Computed values

| Compound | System | Functional | Lowest Hirshfeld spin population of any NMe2 ligand | Maximum Hirshfeld spin population on a single dimethylamido ligand |
|---|---|---|---|---|
| gaseous Zr(NHMe)(NMe2)3⁺ | doublet, cation of: tris(dimethylamido)(methylamido)zirconium | ωB97X-D3(BJ) | 0.01 | 0.93 |
| gaseous Hf(NHMe)(NMe2)3⁺ | doublet, cation of: tris(dimethylamido)(methylamido)hafnium | ωB97X-D3(BJ) | 0.01 | 0.92 |